Calculated properties

FeIn(AsO4)2 in No. 119, temp. 600 K
functional: r2SCAN+U
a-axis lattice thermal conductivity: 2.1 W m-1 K-1
lattice thermal conductivity along the b axis: 2.1 W m-1 K-1
c-axis lattice thermal conductivity: 2.1 W m-1 K-1

SrGa2Te4 in No. 66, temp. 300 K
functional: r2SCAN+rVV10
a-axis lattice thermal conductivity: 2.7 W m-1 K-1
lattice thermal conductivity along the b axis: 1.4 W m-1 K-1
c-axis lattice thermal conductivity: 1.4 W m-1 K-1

GaSbO4 in No. 65, temp. 600 K
functional: r2SCAN
lattice thermal conductivity: 14 W m-1 K-1
isotopically pure κ_ph: 15 W m-1 K-1
lattice thermal conductivity at a crystallite size of 100 nm: 10 W m-1 K-1
phonon thermal diffusivity D_ph: 4.1 mm²/s
isochoric heat capacity per unit volume: 3.50 MJ/(m³ K)
heat-capacity-weighted anharmonic linewidth-to-frequency ratio in percent: 2.2

La4O4SeS2 in No. 38, temp. 300 K
functional: r2SCAN
lattice thermal conductivity: 6.3 W m-1 K-1
isotopically pure κ_ph: 6.3 W m-1 K-1
lattice thermal conductivity at a crystallite size of 100 nm: 4.1 W m-1 K-1
phonon thermal diffusivity D_ph: 3.5 mm²/s
isochoric heat capacity per unit volume: 1.78 MJ/(m³ K)
heat-capacity-weighted anharmonic linewidth-to-frequency ratio in percent: 1.7

Hg3AsS4Cl in No. 186, temp. 300 K
functional: r2SCAN+rVV10
a-axis lattice thermal conductivity: 0.68 W m-1 K-1
lattice thermal conductivity along the b axis: 0.68 W m-1 K-1
c-axis lattice thermal conductivity: 0.42 W m-1 K-1

SrAl2S4 in Cccm, at 300 K
functional: r2SCAN
lattice thermal conductivity: 4.3 W m-1 K-1
isotopically pure κ_ph: 4.3 W m-1 K-1
lattice thermal conductivity at a crystallite size of 100 nm: 3.2 W m-1 K-1
phonon thermal diffusivity D_ph: 2.8 mm²/s
isochoric heat capacity per unit volume: 1.51 MJ/(m³ K)
heat-capacity-weighted anharmonic linewidth-to-frequency ratio in percent: 1.5

corundum-type Mg4Ta2O9 in No. 165, temp. 600 K
functional: r2SCAN
lattice thermal conductivity: 3.9 W m-1 K-1
isotopically pure κ_ph: 3.9 W m-1 K-1
lattice thermal conductivity at a crystallite size of 100 nm: 3.0 W m-1 K-1
phonon thermal diffusivity D_ph: 1.1 mm²/s
isochoric heat capacity per unit volume: 3.53 MJ/(m³ K)
heat-capacity-weighted anharmonic linewidth-to-frequency ratio in percent: 3.9

Ba2I3Br in No. 12, temp. 300 K
functional: r2SCAN+rVV10
lattice thermal conductivity: 0.73 W m-1 K-1
isotopically pure κ_ph: 0.73 W m-1 K-1
lattice thermal conductivity at a crystallite size of 100 nm: 0.55 W m-1 K-1
phonon thermal diffusivity D_ph: 0.84 mm²/s
isochoric heat capacity per unit volume: 0.87 MJ/(m³ K)
heat-capacity-weighted anharmonic linewidth-to-frequency ratio in percent: 3.3

Y2OS2 in No. 14, temp. 300 K
functional: r2SCAN
a-axis lattice thermal conductivity: 3.5 W m-1 K-1
lattice thermal conductivity along the b axis: 4.6 W m-1 K-1
c-axis lattice thermal conductivity: 3.8 W m-1 K-1

CaCu(AsO4)(OH) in P212121, at 300 K
functional: r2SCAN
lattice thermal conductivity: 2.9 W m-1 K-1
isotopically pure κ_ph: 2.9 W m-1 K-1
lattice thermal conductivity at a crystallite size of 100 nm: 2.3 W m-1 K-1
phonon thermal diffusivity D_ph: 1.1 mm²/s
isochoric heat capacity per unit volume: 2.60 MJ/(m³ K)
heat-capacity-weighted anharmonic linewidth-to-frequency ratio in percent: 2.9

BaCuCrSe3 in No. 11, temp. 600 K
functional: r2SCAN
lattice thermal conductivity: 1.1 W m-1 K-1
isotopically pure κ_ph: 1.1 W m-1 K-1
lattice thermal conductivity at a crystallite size of 100 nm: 0.90 W m-1 K-1
phonon thermal diffusivity D_ph: 0.64 mm²/s
isochoric heat capacity per unit volume: 1.75 MJ/(m³ K)
heat-capacity-weighted anharmonic linewidth-to-frequency ratio in percent: 7.4

Ba3In2As4 in No. 15, temp. 300 K
functional: r2SCAN+rVV10
lattice thermal conductivity: 1.1 W m-1 K-1
isotopically pure κ_ph: 1.1 W m-1 K-1
lattice thermal conductivity at a crystallite size of 100 nm: 0.82 W m-1 K-1
phonon thermal diffusivity D_ph: 0.91 mm²/s
isochoric heat capacity per unit volume: 1.25 MJ/(m³ K)
heat-capacity-weighted anharmonic linewidth-to-frequency ratio in percent: 2.2

MgHfN2 in No. 141, temp. 300 K
functional: r2SCAN
lattice thermal conductivity: 15 W m-1 K-1
isotopically pure κ_ph: 16 W m-1 K-1
lattice thermal conductivity at a crystallite size of 100 nm: 6.1 W m-1 K-1
phonon thermal diffusivity D_ph: 5.5 mm²/s
isochoric heat capacity per unit volume: 2.82 MJ/(m³ K)
heat-capacity-weighted anharmonic linewidth-to-frequency ratio in percent: 1.6

Ca2ZnN2 in No. 139, temp. 300 K
functional: r2SCAN
a-axis lattice thermal conductivity: 11 W m-1 K-1
lattice thermal conductivity along the b axis: 11 W m-1 K-1
c-axis lattice thermal conductivity: 15 W m-1 K-1

Ba2Gd(BO3)2Cl in No. 11, temp. 300 K
functional: r2SCAN
lattice thermal conductivity: 1.2 W m-1 K-1
isotopically pure κ_ph: 1.2 W m-1 K-1
lattice thermal conductivity at a crystallite size of 100 nm: 1.0 W m-1 K-1
phonon thermal diffusivity D_ph: 0.66 mm²/s
isochoric heat capacity per unit volume: 1.84 MJ/(m³ K)
heat-capacity-weighted anharmonic linewidth-to-frequency ratio in percent: 4.5

VRhAs in Pnma, at 300 K
functional: r2SCAN
a-axis lattice thermal conductivity: 7.4 W m-1 K-1
lattice thermal conductivity along the b axis: 8.4 W m-1 K-1
c-axis lattice thermal conductivity: 8.0 W m-1 K-1

Na4Ag2AsP in No. 38, temp. 300 K
functional: r2SCAN
lattice thermal conductivity: 1.4 W m-1 K-1
isotopically pure κ_ph: 1.4 W m-1 K-1
lattice thermal conductivity at a crystallite size of 100 nm: 1.1 W m-1 K-1
phonon thermal diffusivity D_ph: 0.76 mm²/s
isochoric heat capacity per unit volume: 1.80 MJ/(m³ K)
heat-capacity-weighted anharmonic linewidth-to-frequency ratio in percent: 4.6

Ba2P7I in No. 11, temp. 600 K
functional: r2SCAN+rVV10
lattice thermal conductivity: 0.73 W m-1 K-1
isotopically pure κ_ph: 0.73 W m-1 K-1
lattice thermal conductivity at a crystallite size of 100 nm: 0.64 W m-1 K-1
phonon thermal diffusivity D_ph: 0.48 mm²/s
isochoric heat capacity per unit volume: 1.51 MJ/(m³ K)
heat-capacity-weighted anharmonic linewidth-to-frequency ratio in percent: 4.5

Ba3CaMo2O9 in C2, at 300 K
functional: r2SCAN+U
lattice thermal conductivity: 2.4 W m-1 K-1
isotopically pure κ_ph: 2.4 W m-1 K-1
lattice thermal conductivity at a crystallite size of 100 nm: 2.0 W m-1 K-1
phonon thermal diffusivity D_ph: 1.0 mm²/s
isochoric heat capacity per unit volume: 2.35 MJ/(m³ K)
heat-capacity-weighted anharmonic linewidth-to-frequency ratio in percent: 3.1

ZnSe in No. 160, temp. 300 K
functional: r2SCAN
a-axis lattice thermal conductivity: 16 W m-1 K-1
lattice thermal conductivity along the b axis: 16 W m-1 K-1
c-axis lattice thermal conductivity: 14 W m-1 K-1
experiment: ZnSe (F-43m): thermal conductivity 18 W/(m K) (300 K, CVD material); ZnSe (sphalerite, F-43m): thermal conductivity 19 W/(m K)

Ni19Ge12 in C2, at 300 K
functional: r2SCAN
remark: metallic, and in good metals electrons carry most of the heat; the lattice part leaves out scattering by electrons, so may be too high
lattice thermal conductivity: 1.4 W m-1 K-1
isotopically pure κ_ph: 1.4 W m-1 K-1
lattice thermal conductivity at a crystallite size of 100 nm: 1.3 W m-1 K-1
phonon thermal diffusivity D_ph: 0.44 mm²/s
isochoric heat capacity per unit volume: 3.13 MJ/(m³ K)
heat-capacity-weighted anharmonic linewidth-to-frequency ratio in percent: 4.4

SrMn2(P2O7)2 in No. 2, temp. 600 K
functional: r2SCAN+U
lattice thermal conductivity: 1.8 W m-1 K-1
isotopically pure κ_ph: 1.8 W m-1 K-1
lattice thermal conductivity at a crystallite size of 100 nm: 1.6 W m-1 K-1
phonon thermal diffusivity D_ph: 0.61 mm²/s
isochoric heat capacity per unit volume: 2.90 MJ/(m³ K)
heat-capacity-weighted anharmonic linewidth-to-frequency ratio in percent: 5.0

Cs2S3 in Cmc21, at 300 K
functional: r2SCAN+rVV10
a-axis lattice thermal conductivity: 0.68 W m-1 K-1
lattice thermal conductivity along the b axis: 0.80 W m-1 K-1
c-axis lattice thermal conductivity: 0.57 W m-1 K-1

CuPtTeO6 in C2/c, at 600 K
functional: r2SCAN
lattice thermal conductivity: 4.8 W m-1 K-1
isotopically pure κ_ph: 4.8 W m-1 K-1
lattice thermal conductivity at a crystallite size of 100 nm: 3.8 W m-1 K-1
phonon thermal diffusivity D_ph: 1.4 mm²/s
isochoric heat capacity per unit volume: 3.35 MJ/(m³ K)
heat-capacity-weighted anharmonic linewidth-to-frequency ratio in percent: 2.1